Simulation summary

Compound & Case & Theory & Remark & Result \\
\hline
thermal ALD cycle RuCl₄ → purge → Al(C₂H₅)₃ → purge for RuAl on the Al/Ru-terminated (110) surface of RuAl & doses: 10 Pa for 2 s then 100 Pa for 10 s, with 5 s purges & a mean-field microkinetic model on r2SCAN+rVV10//rev-vdW-DF2 (worse than guessing on published processes) & this model missed its lab check; growth from the precursor alone may be false; the precursor may be bound too weakly, as this method favours another spin; the slab's lower magnetic state isn't used; self-limited growth; the amount may depend on the film's assumed reach & net Al growth per cycle (200 °C) 28 atoms/nm²; net Ru growth per cycle (200 °C) 19 atoms/nm² \\
Ni₂Al₃ thermal ALD (surface: Al-terminated Ni₂Al₃(101̄1), pulse 1: Ni(iPr-dad)2, pulse 2: AlH(CH₃)₂) & doses: 10 Pa for 2 s then 100 Pa for 10 s, with 5 s purges, iPr-dad: 1,4-diisopropyl-1,4-diazabutadiene & a mean-field microkinetic model on rev-vdW-DF2 (worse than guessing on published processes) & this model missed its lab check; the precursor already loosens a ligand as it lands; the model has no sink for the precursor's carbon, so any that stays limits growth; the cycles deposit an excess of the co-reactant's metal, with solid AlN favoured; the co-reactant alone keeps depositing its own metal; not yet steady & net Al growth per cycle (200 °C) 49000 atoms/nm²; net Ni growth per cycle (200 °C) 0.00 atoms/nm² \\